crystal, symmetry, functional, remark, net spin moment [Bohr magnetons per atom]
Sc3As5O12, I-43m, r2SCAN meta-GGA, -, 0.0
Hf23BiO48, Cm, r2SCAN meta-GGA, -, 0.0
MoCuCsTe4, I-4, r²SCAN+rVV10, -, 0.0
Th3YCa2Sb6, P-31m, r2SCAN meta-GGA, -, 0.0
BeAg2SiSe4, I-4, r²SCAN+rVV10, -, 0.0
Bi32ZnCu23EuLa23, P1, r²SCAN+rVV10, the magnetic order is undecided, 0.1
Nb3NiIr4, I4/mmm, BEEF-vdW, -, 0.0
Cs3K2Sr2Ta2O8F3, C2/m, r2SCAN meta-GGA, -, 0.0